Relaxed structures from a DFT study of HfCp(NMe2)3 adsorbed on Si(111), with one CH3 on each top Si atom

They can include metastable forms and reference structures, such as a clean host or a free molecule. Learned potentials proposed many of the starting structures, and made any amorphous part.

A slab (C20H59HfN3Si54), relaxed in r2SCAN+rVV10 with the first 27 atoms held:
137
Lattice="11.531 0 0 -5.7655 9.9862 0 0 0 35" pbc="T T F"
H 1.919 1.111 5
H 5.762 1.111 5
H 9.606 1.111 5
H -0.003 4.44 5
H 3.841 4.44 5
H 7.684 4.44 5
H -1.925 7.769 5
H 1.919 7.769 5
H 5.762 7.769 5
Si 1.922 1.11 6.495
Si 5.766 1.11 6.495
Si 9.609 1.11 6.495
Si 0 4.438 6.495
Si 3.844 4.438 6.495
Si 7.687 4.438 6.495
Si -1.922 7.767 6.495
Si 1.922 7.767 6.495
Si 5.766 7.767 6.495
Si 0 0 7.28
Si 3.844 0 7.28
Si 7.687 0 7.28
Si -1.922 3.329 7.28
Si 1.922 3.329 7.28
Si 5.766 3.329 7.28
Si -3.844 6.657 7.28
Si 0 6.657 7.28
Si 3.844 6.657 7.28
Si 0 0 9.629
Si 3.843 0 9.629
Si 7.687 0 9.629
Si -1.922 3.329 9.629
Si 1.922 3.328 9.629
Si 5.765 3.329 9.629
Si -0.001 6.658 9.628
Si 3.845 6.659 9.628
Si 7.685 6.658 9.629
Si 0 2.218 10.414
Si 3.844 2.219 10.415
Si 7.688 2.219 10.414
Si -1.924 5.549 10.412
Si 1.923 5.549 10.408
Si 5.765 5.548 10.417
Si -3.844 8.876 10.416
Si -0.001 8.876 10.414
Si 3.844 8.877 10.415
Si 0 2.214 12.764
Si 3.845 2.221 12.765
Si 7.687 2.218 12.764
Si -1.926 5.549 12.761
Si 1.921 5.548 12.755
Si 5.762 5.547 12.768
Si -3.844 8.877 12.767
Si -0.003 8.876 12.765
Si 3.842 8.876 12.766
Si -0.001 4.437 13.536
Si 1.927 1.111 13.556
Si 5.766 1.108 13.555
Si 9.608 1.108 13.557
Si 3.838 4.439 13.559
Si 7.687 4.437 13.555
Si -1.923 7.766 13.559
Si 1.919 7.765 13.552
Si 5.765 7.767 13.558
C 0.013 4.468 15.439
C 1.927 1.1 15.461
C 5.778 1.11 15.461
C 9.612 1.117 15.464
C 3.831 4.435 15.463
C 7.688 4.437 15.461
C -1.918 7.77 15.466
C 1.932 7.752 15.459
C 5.766 7.763 15.464
H 2.562 0.299 15.844
H 0.918 0.935 15.842
H 6.213 2.036 15.841
H 10.01 2.058 15.847
H 0.648 3.681 15.847
H -0.991 4.338 15.848
H 6.675 4.308 15.847
H 0.401 5.427 15.787
H 2.517 6.907 15.828
H 6.39 6.954 15.849
H 6.367 0.278 15.852
H 10.229 0.308 15.859
H 4.767 1.026 15.865
H 8.602 0.993 15.859
H 2.29 2.044 15.873
H 4.436 3.614 15.853
H 8.302 3.625 15.855
H 2.822 4.316 15.861
H 4.239 5.366 15.864
H 8.079 5.377 15.855
H -1.316 6.949 15.858
H 4.757 7.621 15.857
H -2.93 7.663 15.861
H 0.922 7.663 15.864
H -1.504 8.703 15.853
H 2.373 8.668 15.857
H 6.154 8.703 15.861
H 0.192 2.105 17.678
H 5.525 3.152 17.775
H 5.719 5.54 17.756
H 0.487 5.756 17.973
H 2.809 7.054 18.217
H -0.216 3.668 18.388
H 2.147 0.853 18.509
C 0.176 2.679 18.616
C 5.147 3.189 18.806
C 5.388 5.543 18.806
H 4.469 2.341 18.931
C 0.98 5.998 18.902
H 4.927 6.509 19.01
C 2.205 6.685 19.032
N 4.484 4.452 19.082
N 1.49 2.746 19.218
H -0.543 2.171 19.28
H 6.3 5.472 19.421
C 1.966 1.39 19.452
H 6.008 3.028 19.473
Hf 2.622 4.322 19.923
H 1.222 0.807 20.018
H 2.889 1.388 20.034
C 0.521 5.669 20.203
H -0.383 5.129 20.439
C 2.512 6.779 20.409
H 3.394 7.233 20.838
C 1.466 6.157 21.135
N 3.189 3.499 21.704
H 5.197 4.093 21.696
H 1.248 2.783 22.07
H 1.409 6.059 22.209
C 4.459 3.665 22.376
C 2.202 2.916 22.588
H 4.846 2.701 22.741
H 2.523 1.928 22.951
H 4.379 4.327 23.253
H 2.02 3.541 23.478

A slab (C20H59HfN3Si54), relaxed in r2SCAN+rVV10 with the first 27 atoms held:
137
Lattice="11.531 0 0 -5.7655 9.9862 0 0 0 35" pbc="T T F"
H 1.919 1.111 5
H 5.762 1.111 5
H 9.606 1.111 5
H -0.003 4.44 5
H 3.841 4.44 5
H 7.684 4.44 5
H -1.925 7.769 5
H 1.919 7.769 5
H 5.762 7.769 5
Si 1.922 1.11 6.495
Si 5.766 1.11 6.495
Si 9.609 1.11 6.495
Si 0 4.438 6.495
Si 3.844 4.438 6.495
Si 7.687 4.438 6.495
Si -1.922 7.767 6.495
Si 1.922 7.767 6.495
Si 5.766 7.767 6.495
Si 0 0 7.28
Si 3.844 0 7.28
Si 7.687 0 7.28
Si -1.922 3.329 7.28
Si 1.922 3.329 7.28
Si 5.766 3.329 7.28
Si -3.844 6.657 7.28
Si 0 6.657 7.28
Si 3.844 6.657 7.28
Si -0.002 0.002 9.628
Si 3.843 0.001 9.628
Si 7.689 0.002 9.628
Si -1.923 3.331 9.628
Si 1.921 3.33 9.628
Si 5.766 3.331 9.629
Si -3.845 6.659 9.629
Si -0.001 6.657 9.629
Si 3.844 6.658 9.63
Si -0.002 2.221 10.413
Si 3.844 2.221 10.411
Si 7.688 2.221 10.415
Si -1.923 5.549 10.416
Si 1.922 5.548 10.414
Si 5.766 5.549 10.418
Si -3.845 8.878 10.412
Si 0.002 8.878 10.408
Si 3.845 8.877 10.416
Si -0.006 2.22 12.763
Si 3.844 2.219 12.76
Si 7.687 2.22 12.766
Si -1.924 5.55 12.766
Si 1.921 5.544 12.764
Si 5.765 5.548 12.77
Si -3.846 8.879 12.76
Si 0.004 8.876 12.754
Si 3.842 8.874 12.767
Si 1.919 1.113 13.544
Si 5.765 1.105 13.548
Si -1.919 7.774 13.543
Si 9.607 1.108 13.558
Si -0.001 4.439 13.555
Si 3.844 4.436 13.558
Si 7.688 4.438 13.562
Si 1.919 7.762 13.553
Si 5.767 7.768 13.559
C 1.93 1.121 15.447
C -1.909 7.791 15.445
C 5.756 1.113 15.452
C 9.604 1.114 15.464
C -0.006 4.448 15.461
C 3.841 4.438 15.466
C 7.688 4.439 15.469
C 1.926 7.775 15.457
C 5.779 7.775 15.468
H 2.576 0.329 15.828
H 4.745 0.98 15.838
H 8.588 1.008 15.85
H 2.304 2.072 15.832
H 6.137 2.062 15.832
H -1.02 4.32 15.845
H 0.381 5.393 15.847
H -1.266 7.005 15.843
H -2.915 7.627 15.837
H -1.544 8.744 15.833
H 2.359 8.706 15.826
H 6.374 0.313 15.866
H 10.201 0.292 15.863
H 0.93 0.966 15.856
H 10.015 2.047 15.855
H 0.609 3.641 15.864
H 4.441 3.613 15.858
H 8.29 3.618 15.863
H 2.827 4.333 15.856
H 6.675 4.331 15.861
H 4.256 5.369 15.855
H 8.101 5.372 15.859
H 2.52 6.949 15.854
H 6.394 6.96 15.856
H 0.917 7.693 15.867
H 4.77 7.655 15.867
H 6.182 8.714 15.85
H -1.712 5.728 17.723
H -3.392 9.041 17.792
H 2.31 9.592 17.883
H 3.658 1.391 18.048
H 7.074 1.734 17.973
H -2.916 6.888 18.293
H 0.565 5.775 18.639
C -2.08 6.266 18.609
C -3.15 9.532 18.723
C 3.288 0.779 18.858
H 1.706 8.248 18.851
C 1.875 9.327 18.858
C 6.65 1.492 18.959
N 6.409 0.073 19.098
H 5.732 2.067 19.08
N -1.032 7.05 19.227
H -2.466 5.499 19.301
C 0.084 6.169 19.548
H 2.639 9.548 19.621
H 7.373 1.852 19.709
Hf -0.931 9.003 19.875
C -3.443 9.047 20.023
H -0.256 5.302 20.135
H 0.839 6.688 20.141
C 3.42 1.057 20.239
H -3.942 8.117 20.256
H 3.902 1.919 20.674
C -2.949 9.982 20.96
H 7.069 0.205 21.724
N -0.127 8.662 21.723
H -3.007 9.9 22.034
H -1.457 7.077 22.084
C 0.844 9.481 22.413
C -0.735 7.701 22.618
H 1.643 8.866 22.854
H 0.019 7.032 23.059
H 6.157 0.066 23.24
H -1.261 8.187 23.456
